{"formula": "triclinic C9H16Cl2NO8Pr", "sg": "P-1", "xc": "r2SCAN+rVV10", "distance to the next valence band [eV]": 0.03}
{"formula": "C6H4Br2S3", "sg": "P21/c", "xc": "r2SCAN+rVV10", "distance to the next valence band [eV]": 0.00}